At the DFT-r2SCAN level, a-SiO<sub>0.898</sub>N<sub>0.735</sub> (remark: a learned potential made the glass) shows a static dielectric constant ε<sub>0</sub> of 5.60.

According to DFT-r2SCAN, amorphous 51.9ZnO–31.7SiO<sub>2</sub>–5.8In<sub>2</sub>O<sub>3</sub>–10.6WO<sub>3</sub> (mol%) (remark: a learned potential made the glass) has a static dielectric constant ε<sub>0</sub> of 9.72.

At the r²SCAN with HSE06's shift level, a-Sb<sub>40</sub>S<sub>48</sub>Te<sub>12</sub> (remark: a learned potential made the glass) shows a refractive index at a wavelength of 1550 nm of 3.134.

At the r²SCAN+D3 level, a-Ge<sub>34</sub>As<sub>19</sub>Ga<sub>7</sub>S<sub>40</sub> (remark: a learned potential made the glass) shows a calculated band gap E<sub>g</sub> excluding band-tail states of 1.53 eV.

According to r²SCAN with HSE06's shift, amorphous 64.1SiO<sub>2</sub>–19.2K<sub>2</sub>O–9P<sub>2</sub>O<sub>5</sub>–7.7GeO<sub>2</sub> (mol%) (remark: a learned potential made the glass) has a calculated E<sub>g</sub> (Tauc) of 5.76 eV and a refractive index at a wavelength of 633 nm of 1.475.

According to r²SCAN with HSE06's shift, amorphous 68.4SiO<sub>2</sub>–15.8B<sub>2</sub>O<sub>3</sub>–15.8Y<sub>2</sub>O<sub>3</sub> (mol%) (remark: a learned potential made the glass) has a calculated E<sub>g</sub> (Tauc) of 6.51 eV and a refractive index at a wavelength of 633 nm of 1.613.

At the r²SCAN+rVV10 level, a-Ge<sub>50</sub>As<sub>20</sub>Te<sub>30</sub> (remark: a learned potential made the glass) shows a dens. of 5.408 g/cm³, a Young's modulus of elasticity of 39.0 GPa, a mean coordination of 3.21, an avg. bond length of 2.585 Å and a formation energy of 0.0909 eV per atom.

According to DFT-r2SCAN, amorphous 28.1Y<sub>2</sub>O<sub>3</sub>–43.8SiO<sub>2</sub>–17.2Al<sub>2</sub>O<sub>3</sub>–10.9Ta<sub>2</sub>O<sub>5</sub> (mol%) (remark: a learned potential made the glass) has a formation energy of -3.294 eV per atom.

At the r²SCAN with HSE06's shift level, a-Sn<sub>11</sub>Se<sub>45</sub>Te<sub>44</sub> (remark: a learned potential made the glass; this method failed a lab check: Tauc gap, between like materials) shows a calculated E<sub>g</sub> (Tauc) of 0.810 eV.

At the DFT-r2SCAN level, amorphous 78SiO<sub>2</sub>–12.2B<sub>2</sub>O<sub>3</sub>–9.8Al<sub>2</sub>O<sub>3</sub> (mol%) (remark: a learned potential made the glass) shows a static dielectric constant ε<sub>0</sub> of 4.27.

According to DFT-r2SCAN, amorphous 36.2La<sub>2</sub>O<sub>3</sub>–55.1HfO<sub>2</sub>–8.7Bi<sub>2</sub>O<sub>3</sub> (mol%) (remark: a learned potential made the glass) has a static dielectric constant ε<sub>0</sub> of 22.7.

At the r²SCAN+rVV10 level, amorphous 83SiO<sub>2</sub>–13.5Al<sub>2</sub>O<sub>3</sub>–3.5B<sub>2</sub>O<sub>3</sub> (mol%) (remark: a learned potential made the glass) shows a dens. of 2.312 g/cm³, a Young's modulus of elasticity of 72.2 GPa, an average cation CN of 4.00, an avg. bond length of 1.642 Å and a formation energy of -2.96 eV per atom.

At the r²SCAN with HSE06's shift level, a-In<sub>11</sub>Ag<sub>7</sub>Se<sub>52</sub>Te<sub>30</sub> (remark: a learned potential made the glass) shows a refractive index at a wavelength of 1550 nm of 4.160.

At the DFT-r2SCAN level, amorphous 85.7SiO<sub>2</sub>–14.3P<sub>2</sub>O<sub>5</sub> (mol%) (remark: a learned potential made the glass) shows a static dielectric constant ε<sub>0</sub> of 3.99.

At the DFT-HSE06 level, a-Y<sub>0.36</sub>Si<sub>0.35</sub>Al<sub>0.29</sub>O<sub>1.218</sub>N<sub>0.305</sub> (remark: a learned potential made the glass) shows a calculated gap with tail states of 4.23 eV.

At the r²SCAN with HSE06's shift level, amorphous 62.1SiO<sub>2</sub>–20Y<sub>2</sub>O<sub>3</sub>–11.7Al<sub>2</sub>O<sub>3</sub>–6.2B<sub>2</sub>O<sub>3</sub> (mol%) (remark: a learned potential made the glass) shows a calculated E<sub>g</sub> (Tauc) of 6.52 eV and a refractive index at a wavelength of 633 nm of 1.676.

According to DFT-r2SCAN, Co<sub>77</sub>Y<sub>13</sub>Fe<sub>10</sub> amorphous alloy (remark: a learned potential made the glass) has a dens. of 7.769 g/cm³, a mean coordination of 12.4, an avg. bond length of 2.649 Å and a formation energy of 0.0309 eV per atom.

According to DFT-HSE06, a-As<sub>24</sub>Si<sub>20</sub>Se<sub>56</sub> (remark: a learned potential made the glass) has a calculated band gap E<sub>g</sub> excluding band-tail states of 2.50 eV.

At the DFT-r2SCAN level, amorphous 50ZrO<sub>2</sub>–28TiO<sub>2</sub>–22PbO (mol%) (remark: a learned potential made the glass) shows a static dielectric constant ε<sub>0</sub> of 24.5.

At the DFT-r2SCAN level, amorphous 32.8Al<sub>2</sub>O<sub>3</sub>–29.1Y<sub>2</sub>O<sub>3</sub>–30SiO<sub>2</sub>–8.1TiO<sub>2</sub> (mol%) (remark: a learned potential made the glass) shows a formation energy of -3.354 eV per atom.

According to DFT-r2SCAN, a-Ge<sub>21</sub>Sb<sub>15</sub>Te<sub>45</sub>Se<sub>19</sub> (remark: a learned potential made the glass) has a static dielectric constant ε<sub>0</sub> of 23.5.

According to DFT-r2SCAN, amorphous Co45Fe39Hf16 (remark: a learned potential made the glass) has a dens. of 9.886 g/cm³, a mean coordination of 12.6, an avg. bond length of 2.646 Å and a formation energy of -0.0328 eV per atom.

According to r²SCAN+rVV10, a-La<sub>0.8</sub>Hf<sub>0.2</sub>O<sub>0.734</sub>N<sub>0.577</sub> (remark: a learned potential made the glass) has a dens. of 6.841 g/cm³, a Young's modulus of elasticity of 81.5 GPa, an average cation CN of 5.61, an avg. bond length of 2.414 Å and a formation energy of -2.68 eV per atom.

According to r²SCAN+rVV10, a-Si<sub>43</sub>C<sub>40</sub>O<sub>9</sub>H<sub>8</sub> (density 2.493 g/cm³) (remark: a learned potential made the glass) has a Young's modulus of elasticity of 196 GPa, an avg. bond length of 1.890 Å, a formation energy of -0.233 eV per atom and a p of -8.0 GPa.

According to r²SCAN+rVV10, a-Si<sub>65</sub>B<sub>35</sub> (density 2.470 g/cm³) (remark: a learned potential made the glass) has a Young's modulus of elasticity of 157 GPa, a mean coordination of 4.65, an avg. bond length of 2.123 Å, a formation energy of 0.292 eV per atom and a p of 0.55 GPa.

At the r²SCAN with HSE06's shift level, amorphous Si26Sb5Te69 (remark: a learned potential made the glass) shows a refractive index at a wavelength of 1550 nm of 3.169.

At the DFT-r2SCAN level, amorphous La50Ta50 oxide (remark: a learned potential made the glass) shows a static dielectric constant ε<sub>0</sub> of 20.7.

At the r²SCAN with HSE06's shift level, amorphous Ta56Bi27La12Ge5 oxide (remark: a learned potential made the glass) shows a calculated E<sub>g</sub> (Tauc) of 4.13 eV and a refractive index at a wavelength of 633 nm of 2.140.

According to r²SCAN+rVV10, amorphous 36.2ZnO–29.4SnO<sub>2</sub>–13In<sub>2</sub>O<sub>3</sub>–21.5MgO (mol%) (remark: a learned potential made the glass) has a dens. of 5.932 g/cm³, a Young's modulus of elasticity of 114 GPa, an average cation CN of 5.15, an avg. bond length of 2.066 Å and a formation energy of -1.90 eV per atom.

According to DFT-HSE06, a-As<sub>24</sub>Ge<sub>13</sub>S<sub>63</sub> (remark: a learned potential made the glass) has a calculated band gap E<sub>g</sub> excluding band-tail states of 3.01 eV.

According to r²SCAN with HSE06's shift, a-Sb<sub>40</sub>Se<sub>50</sub>Te<sub>10</sub> (remark: a learned potential made the glass) has a refractive index at a wavelength of 1550 nm of 3.497.

According to DFT-r2SCAN, a-P<sub>11</sub>Se<sub>62</sub>S<sub>27</sub> (remark: a learned potential made the glass) has a static dielectric constant ε<sub>0</sub> of 7.38.